Compound  Theory  Remark  Result  measured
film of VH₂ on β-Ga₂O₃(2̄01)  r2SCAN meta-GGA  -  interfacial energy per unit area (γ_int) -0.88 J/m²  -
B₀.₉Hf₀.₁O₁.₅₅/GaN stack  dielectric-dependent PBE0  a learned potential made the glass  computed band gap of the dielectric 9.469 eV  -
Zn₀.₄Sr₀.₆O/monolayer MoSe₂ stack  r2SCAN meta-GGA  a learned potential made the glass; this method failed its lab check  dielectric layer mass density 4.714 g/cc; electronic contribution to the insulator's dielectric constant 3.504  -
film of CaBi₂ on AlGaN₂(101̄0)  r2SCAN with HSE06 band edges  this method failed its lab check  electron barrier height 1.52 eV; hole barrier height 2.66 eV  -
CdF₂(110)–Ru(0001) interface  r2SCAN+rVV10  this method failed a lab check: a work of adhesion's change between two substrates  interfacial work of separation 1.34 J/m²; work of adhesion (lesser of the work of separation and twice the metal surface energy) 1.34 J/m²; Young–Dupré contact angle 126 deg  -
P-1 Fe3Al2Si3(001) on R-3m Ge4As2Te7(0001)  r2SCAN+rVV10  -  interfacial work of separation 1.18 J/m²; shortest interatomic distance across the interface 2.38 Å; interface dipole Δ 0.13 eV  -
Ca-ended CaSnO₃(010)–Pd(001) interface  r2SCAN+rVV10  this method failed a lab check: a work of adhesion's change between two substrates  interfacial work of separation 1.24 J/m²; work of adhesion (lesser of the work of separation and twice the metal surface energy) 1.24 J/m²; Young–Dupré contact angle 114 deg  -
amorphous Ga0.7Y0.3O1.5 on 4H-SiC  r2SCAN with hybrid band edges  a learned potential made the glass; this method failed a lab check: barrier for electrons  conduction band offset ΔE_c (positive if lower in 4H-SiC) -0.237 eV  -
film of MgTe(101̄0) on SrMg₂As₂(0001)  r2SCAN+rVV10 with HSE06 band edges  -  valence band offset ΔE_v (positive if lower in SrMg₂As₂) -0.92 eV; conduction band offset ΔE_c (positive if lower in SrMg₂As₂) 0.33 eV  -
Re₃Ta on ZrO₂  r2SCAN with HSE06 band edges  a learned potential made the glass; doubtful  hole barrier height 3.804 eV  -
C2/m NbSb2(20-1) on P-1 HfZrO4(001) [baddeleyite (001)]  r2SCAN+rVV10  -  shortest interatomic distance across the interface 2.07 Å; interface dipole Δ 0.24 eV  -
2D heterostructure W₀.₂₅Mo₀.₇₅S₂/MoSe₂  HSE06 with r2SCAN's spin-orbit shift  -  computed bandgap of MoSe₂ 1.795 eV; computed bandgap of W0.25Mo0.75S2 2.064 eV  -
ZnTiO₃(0001)–Ni(111) interface  r2SCAN+rVV10 with HSE06 band edges  -  electron barrier height 2.03 eV  -
film of ZnO(101̄0) on SiC(111)B [F4̄3m]  r2SCAN+rVV10 with HSE06 band edges  -  valence band offset ΔE_v (positive if lower in SiC) -2.28 eV; conduction band offset ΔE_c (positive if lower in SiC) -1.98 eV  the interface of SiC with ZnO: valence band offset = 1.61 eV (in size, film, on 4H-SiC, type-II); the interface of SiC with ZnO (wurtzite): conduction band offset = 1.01 eV (in size, film, on 6H-SiC, type-II, XPS)
NbPt2 on Ge(110)  r2SCAN meta-GGA  -  interfacial energy per unit area (γ_int) 0.63 J/m²  -
P4/nmm LaOF(101) on Im-3m Mo(110)  r2SCAN+rVV10  this method missed its lab check  film material's bulk static relative permittivity normal to the interface 13.5; optical dielectric constant of the film's bulk crystal along the film normal 3.42  -
Ta₂AlC(0001)/GaSb(110)  r2SCAN+rVV10  -  shortest interatomic distance across the interface 2.60 Å; interface dipole Δ 0.99 eV  -
film of Nb on diamond(100)  r2SCAN meta-GGA  -  interfacial energy per unit area (γ_int) 3.26 J/m²  -
film of ScPd₃ on GaP(100)  r2SCAN with HSE06 band edges  this method failed its lab check  electron barrier height 0.99 eV; hole barrier height 1.24 eV  -
film of TiPt₈ on CdTe(110)  r2SCAN meta-GGA  -  interfacial energy per unit area (γ_int) 0.66 J/m²  -
Sb₂O₃(100)–CoAl(110) interface  r2SCAN+rVV10  -  equilibrium interfacial distance d_0 2.29 Å  -
Zr₃Al₃C₅(0001)/Bi₁₂GeO₂₀(110)  r2SCAN+rVV10  -  shortest interatomic distance across the interface 1.72 Å; interface dipole Δ -1.38 eV  -
SnO₂(100)–TiAl(101) interface  r2SCAN+rVV10 with HSE06 band edges  the interface didn't stay intact  electron barrier height -0.56 eV  -
film of CuAl on Si(100)  r2SCAN with HSE06 band edges  this method failed its lab check  electron barrier height 0.59 eV; hole barrier height 0.53 eV  -